{"formula": "amorphous InGaZnO4 with a low mass density of 4.75 g cm⁻³", "case": "Zn atom (bonded to 4 O; 2.86 Å from the defect) at interstitial H (charge -1; as a hydroxyl; nearest metals Zn at 2.6 Å, In at 2.8 Å, In at 2.8 Å, Zn at 2.9 Å and Zn at 3.1 Å)", "xc": "r²SCAN", "remark": "such values missed their lab check; a learned potential made the glass; it may ionize in a larger cell; metals trap two of the electrons, and in HSE06 such forms are almost never as stable as charge +1", "electric quadrupole interaction constant C_Q(⁶⁷Zn) [MHz]": 20.0, "quadrupolar asymmetry parameter η_Q": 0.82}